Task: estimate the HSE06 (relaxed in HSE06) result for a single N-for-O substitution in an amorphous oxide with cation composition In:Ga:Zn = 3:1:1 (O site, d(O–In) = 2.12, 2.24, 2.34, 2.37 Å in the pristine structure) (remark: a learned potential made the glass; not checked against measurements, and a related check on crystals missed; the RPA puts such levels lower in energy; one site in one model; includes a lasting rearrangement of the glass).
Answer: (1-/1+) CTL below the CBM 0.37 eV